Crystal & Symmetry & Functional & Result & experiment \\
\hline
ZnBeSe$_{2}$ & I$\bar{4}$2d, No. 122 & HSE06 & calculated minimum vertical gap between the valence and conduction bands 3.57 eV; crystal density 4.83 g/cm3; energy above the convex hull of competing phases 13 meV per atom & - \\
double perovskite Rb$_{2}$NaInF$_{6}$ & - & HSE06 & calculated minimum vertical gap between the valence and conduction bands 7.71 eV; crystal density 4.20 g/cm3; energy above the convex hull of competing phases -32 meV per atom & - \\
InBe2AgTe4 & I-4, No. 82 & HSE06 & calculated minimum vertical gap between the valence and conduction bands 1.64 eV & - \\
rock-salt thallous chloride & - & HSE06 & calculated minimum vertical gap between the valence and conduction bands 3.08 eV & TlCl (Pm-3m): smallest direct gap 3.42 eV \\
Tl$_{2}$HfSe$_{3}$ & C2/m, No. 12 & HSE06 & calculated minimum vertical gap between the valence and conduction bands 1.71 eV & - \\
AsI3 & R-3 & HSE06+D3 & calculated minimum vertical gap between the valence and conduction bands 2.85 eV; crystal density 5.30 g/cm3; energy above the convex hull of competing phases -75 meV per atom & density 4.73 g/cm³ (hexagonal, 298 K) \\
AgHgGaSe3 & Cc & HSE06 & calculated minimum vertical gap between the valence and conduction bands 0.97 eV & - \\
BiCd$_{2}$O$_{2}$(AsO$_{4}$) & Cmc2$_{1}$, No. 36 & HSE06 & calculated minimum vertical gap between the valence and conduction bands 3.92 eV; crystal density 6.90 g/cm3; energy above the convex hull of competing phases -21 meV per atom & - \\